Simulation summary

monoclinic Pt2K4Te3Se (Cm) by DFT-PBEsol (remark: doubtful) → electron effective mass 0.39 m₀
monoclinic Nb3TaO10 (Pm) by DFT-r2SCAN (remark: doubtful) → electron effective mass 0.78 m₀